Q: What does ωB97M-V//r2SCAN+rVV10 give for the reaction HfCl4 → HfCl3* + Cl* on F-terminated amorphous Al₂O₃ (7.2 F nm⁻²) (surface cell area 1.11 nm²) (remark: r2SCAN+rVV10 missed its lab check on barriers; an unconfirmed saddle; includes a rearrangement of the surface; one patch of a glass that a learned potential made; the slab has a lower form)?
A: The Ea from the adsorbed state is 0.23 eV.

Task: estimate the HISS result for an ordinary Si-Si bond near the interface between SiO₂ and Si(001) (model 3) (1.6 Å into the Si from interface 1, total charge +1, reaction: Si-H-Si → Si-Si + H on a nearby anion) (remark: one path at one site in one model; the products have a lower arrangement; not checked against measurements).
Answer: barrier height for the reverse reaction 1.12 eV and energy of the final state relative to the initial state 0.60 eV